Computed values

SiO2(101) (α-cristobalite) with a surface hydroxyl density of 4.9 nm⁻² in the form of single silanols, etch step (*O)3SiF + HCl(g) → (*O)2SiClF + *OH (HCl breaking the Si-O back bond), 1.63 nm^2 surface supercell by r2SCAN+rVV10 → silicon-chlorine distance in the transition-state geometry, for the bond that forms 2.41 Å, oxygen-hydrogen distance in the transition-state geometry, for the bond that forms 1.02 Å, Cl-H separation at the saddle point (bond broken in the reaction) 1.88 Å, Si-O separation at the saddle point (bond broken in the reaction) 1.79 Å, lower-bound estimate of the imaginary harmonic frequency at the transition state 74 1/cm